Computed values

At the harmonic transition-state theory on optB88-vdW//rev-vdW-DF2 level, RhH(CO)4(ads) → RhH(CO)3(ads) + CO(ads) on H-covered Rh(111), initial H coverage 9.9 atoms nm⁻² (cell cross-section 1.01 nm^2) (remark: the same calculation in rev-vdW-DF2 missed its lab check on clean surfaces' barriers; an adsorbed state may be short-lived; it may split as it lands; may be too fast, as any rise to the separated fragments isn't counted) shows a log10(k1/s⁻¹), forward step, T = 200 °C of 12.5, a log10(k1/s⁻¹), forward step, T = 300 °C of 12.5 and a log10(k1/s⁻¹), forward step, T = 400 °C of 12.5.
According to harmonic transition-state theory on r²SCAN+rVV10//rev-vdW-DF2, the splitting of surface-bound SiF3CH3 into surface-bound SiF2CH3 and one fluorine adatom on the silicon/titanium-terminated (131) face of C54 TiSi2 (a-axis shortest, c-axis longest) (remark: the same calculation in rev-vdW-DF2 missed its lab check on barriers; DFT didn't follow the whole path) has a log10(k1/s⁻¹), forward step, T = 200 °C of 9.1, a log10(k1/s⁻¹), forward step, T = 300 °C of 9.6, a log10(k1/s⁻¹), forward step, T = 400 °C of 10.0, a base-10 logarithm of the per-site reverse rate constant in s⁻¹ at 300 °C and unit coverages of 1.1 and a log10 of the fraction of gas-phase collisions with the surface that lead to reaction at 300 °C of 0.0.
At the harmonic transition-state theory on optB88-vdW//rev-vdW-DF2 level, the reaction Ru(cyclo[CH2CHCHCHCHCH])(PhEt)* → Ru(PhEt)* + cyclo[CH2CHCHCHCHCH]* on Ru(10-15) (PhEt: ethylbenzene) (remark: the same calculation in rev-vdW-DF2 missed its lab check on barriers; an adsorbate's ring lies on the surface, and has nearly left its metal) shows a log10(k1/s⁻¹), forward step, T = 200 °C of 10.5, a log10(k1/s⁻¹), forward step, T = 300 °C of 10.9, a log10(k1/s⁻¹), forward step, T = 400 °C of 11.2 and a base-10 logarithm of the per-site reverse rate constant in s⁻¹ at 300 °C and unit coverages of 3.0.
According to harmonic transition-state theory on optB88-vdW//rev-vdW-DF2, the reaction Ta(cyclo[CCHCHCHCH])(CO)4* → Ta(CO)4* + cyclo[CCHCHCHCH]* on N-terminated ε-TaN(10-11) (remark: the same calculation in rev-vdW-DF2 missed its lab check on barriers; an adsorbate's ring lies on the surface, and has nearly left its metal) has a log10(k1/s⁻¹), forward step, T = 200 °C of 7.1, a log10(k1/s⁻¹), forward step, T = 300 °C of 8.0 and a log10(k1/s⁻¹), forward step, T = 400 °C of 8.7.
According to harmonic transition-state theory on rev-vdW-DF2, the decomposition of adsorbed Al(Me-amd)Cl to adsorbed AlCl and adsorbed Me-amd on RuAl(110) terminated by both Al and Ru (Me-amd: N,N'-dimethylacetamidinate) (remark: this method missed its lab check on barriers) has a log10(k1/s⁻¹), forward step, T = 200 °C of 10.1, a log10(k1/s⁻¹), forward step, T = 300 °C of 10.3, a log10(k1/s⁻¹), forward step, T = 400 °C of 10.4 and a base-10 logarithm of the per-site reverse rate constant in s⁻¹ at 300 °C and unit coverages of 11.1.
At the harmonic transition-state theory on RPBE//rev-vdW-DF2 level, the reaction Mo(cyclo[CCHCHCHCH])(Cp)* → Mo(Cp)* + cyclo[CCHCHCHCH]* on Si-terminated hexagonal MoSi2(10-11) (remark: the saddle has no imaginary mode on a rigid slab) shows a log10(k1/s⁻¹), forward step, T = 200 °C of 10.0, a log10(k1/s⁻¹), forward step, T = 300 °C of 10.5, a log10(k1/s⁻¹), forward step, T = 400 °C of 10.8 and a base-10 logarithm of the per-site reverse rate constant in s⁻¹ at 300 °C and unit coverages of 7.8.
At the harmonic transition-state theory on optB88-vdW//rev-vdW-DF2 level, the reaction CH3CH2CHC* → CH3CHCHC* + H* on Si-terminated HfSi(210) (axes b < c < a) (remark: the same calculation in rev-vdW-DF2 missed its lab check on barriers) shows a log10(k1/s⁻¹), forward step, T = 200 °C of 7.8, a log10(k1/s⁻¹), forward step, T = 300 °C of 8.6, a log10(k1/s⁻¹), forward step, T = 400 °C of 9.2 and a base-10 logarithm of the per-site reverse rate constant in s⁻¹ at 300 °C and unit coverages of 8.2.
According to harmonic transition-state theory on rev-vdW-DF2, the reaction Ni(iPr-dad)2* → Ni(CH3CH(CH3)NCHCHNC(CH3)CH3)(iPr-dad)* + H* on Al/Ni-terminated NiAl(110) precovered with 21.9 Ni per nm² (1.64 nm² cell, iPr-dad: 1,4-diisopropyl-1,4-diazabutadiene) (remark: this method missed its lab check on clean surfaces' barriers; may be too fast, as any rise to the separated fragments isn't counted) has a log10(k1/s⁻¹), forward step, T = 200 °C of 7.5, a log10(k1/s⁻¹), forward step, T = 300 °C of 8.5, a log10(k1/s⁻¹), forward step, T = 400 °C of 9.2 and a log10 of the fraction of gas-phase collisions with the surface that lead to reaction at 300 °C of 0.0.
At the harmonic transition-state theory on RPBE//rev-vdW-DF2 level, the elementary step ZrBr4(ads) + AlCl3(ads) → AlBrCl3(ads) + ZrBr3(ads) on Al-terminated D0_23 ZrAl3(110) (remark: a lower path, on which other bonds change too, may exist; a reactant or product has no intact minimum) shows a log₁₀(k1/s⁻¹), forward step, per site with θ = 1 for each adsorbed reactant, T = 200 °C of -11.5, a log₁₀(k1/s⁻¹), forward step, per site with θ = 1 for each adsorbed reactant, T = 300 °C of -7.2 and a log₁₀(k1/s⁻¹), forward step, per site with θ = 1 for each adsorbed reactant, T = 400 °C of -4.2.
According to harmonic transition-state theory on optB88-vdW//rev-vdW-DF2, the reaction NiCp2* → Ni(cyclo[CCHCHCHCH])(Cp)* + H* on Ni/Si-terminated NiSi(111) precovered with 5.2 CH3 per nm² (cell cross-section 1.54 nm^2) (remark: the same calculation in rev-vdW-DF2 missed its lab check on clean surfaces' barriers; the barrier may be too high, as the path starts above the reactants' lowest state; the layer rearranges into a higher form than its reference, and a lower one may exist; may be too fast, as any rise to the separated fragments isn't counted) has a log10(k1/s⁻¹), forward step, T = 200 °C of 0.0, a log10(k1/s⁻¹), forward step, T = 300 °C of 2.3, a log10(k1/s⁻¹), forward step, T = 400 °C of 3.9 and a decadic logarithm of the reactive sticking coefficient at 300 °C in the absence of blocking by the layer of -12.6.
At the harmonic transition-state theory on rev-vdW-DF2 level, the reaction SiCl3I* → SiCl3* + I* on Co/Si-terminated CoSi2(110) (remark: this method missed its lab check on barriers) shows a log10(k1/s⁻¹), forward step, T = 200 °C of 9.1, a log10(k1/s⁻¹), forward step, T = 300 °C of 9.6, a log10(k1/s⁻¹), forward step, T = 400 °C of 10.1, a base-10 logarithm of the per-site reverse rate constant in s⁻¹ at 300 °C and unit coverages of -1.7 and a log10 of the fraction of gas-phase collisions with the surface that lead to reaction at 300 °C of -1.3.
At the harmonic transition-state theory on r²SCAN+rVV10//rev-vdW-DF2 level, the surface dissociation step CH2C* + * → CHC* + H* on Si/Ti-terminated Ti5Si3(0001) (remark: the same calculation in rev-vdW-DF2 missed its lab check on barriers; run without spin, with rev-vdW-DF2's change with spin added; the program warned about an electronic state; an adsorbed atom has sunk below the surface) shows a log10(k1/s⁻¹), forward step, T = 200 °C of 8.3, a log10(k1/s⁻¹), forward step, T = 300 °C of 9.1 and a log10(k1/s⁻¹), forward step, T = 400 °C of 9.7.
At the harmonic transition-state theory on rev-vdW-DF2 level, the reaction Si3H8* + F* → SiH3SiH2SiH2* + HF* on Si-terminated PtSi(011) (axes b < a < c) precovered with 5.1 F per nm² (cell cross-section 1.58 nm^2) (remark: this method missed its lab check on clean surfaces' barriers; it may split as it lands; the surface itself rearranges) shows a log₁₀(k1/s⁻¹), forward step, per site with θ = 1 for each adsorbed reactant, T = 200 °C of -7.7, a log₁₀(k1/s⁻¹), forward step, per site with θ = 1 for each adsorbed reactant, T = 300 °C of -4.1 and a log₁₀(k1/s⁻¹), forward step, per site with θ = 1 for each adsorbed reactant, T = 400 °C of -1.6.
At the harmonic transition-state theory on RPBE//rev-vdW-DF2 level, the reaction MoO2F2* + Si* → MoO2F* + SiF* on Mo(110) precovered with 10.7 Si per nm² (1.12 nm² cell) (remark: the surface itself rearranges; an adsorbed state may be short-lived; may be too fast, as any rise to the separated fragments isn't counted) shows a log₁₀(k1/s⁻¹), forward step, per site with θ = 1 for each adsorbed reactant, T = 200 °C of 6.5, a log₁₀(k1/s⁻¹), forward step, per site with θ = 1 for each adsorbed reactant, T = 300 °C of 7.5 and a log₁₀(k1/s⁻¹), forward step, per site with θ = 1 for each adsorbed reactant, T = 400 °C of 8.2.
At the harmonic transition-state theory on optB88-vdW//rev-vdW-DF2 level, the surface reaction CH2CN* → CHCN* + H* over η2-CuAl(001) (Al/Cu termination, b < c < a setting) (remark: the same calculation in rev-vdW-DF2 missed its lab check on barriers) shows a log10(k1/s⁻¹), forward step, T = 200 °C of 2.4, a log10(k1/s⁻¹), forward step, T = 300 °C of 4.3, a log10(k1/s⁻¹), forward step, T = 400 °C of 5.6 and a base-10 logarithm of the per-site reverse rate constant in s⁻¹ at 300 °C and unit coverages of 5.2.
At the harmonic transition-state theory on rev-vdW-DF2 level, the reaction Hf(NH3)F2* → Hf(NH2)F2* + H* on Hf/N-terminated HfN(100) (remark: this method missed its lab check on barriers; the barrier may be too low, as DFT didn't follow the whole path) shows a log10(k1/s⁻¹), forward step, T = 200 °C of 7.4, a log10(k1/s⁻¹), forward step, T = 300 °C of 8.2, a log10(k1/s⁻¹), forward step, T = 400 °C of 8.7 and a base-10 logarithm of the per-site reverse rate constant in s⁻¹ at 300 °C and unit coverages of -0.7.